RaTa2V2O11 (R-3m) was studied in r²SCAN, where its volume equals 16 Å³/atom.

Within r2SCAN+U, BaAg2CuF6 (P21/c) is found to have a magnetisation of 0.075 T.

Within r²SCAN, YNiRh (Imma) is found to have a states at the Fermi level of 0.92 per eV per atom.

Within r²SCAN, ZrIr4Zn2Ge (P4/mmm) is found to have an absorption of a small sphere in water (400 to 700 nm) of 11 μm²/μm³ and an absorption of a small sphere in water (700 to 1350 nm) of 4.9 μm²/μm³.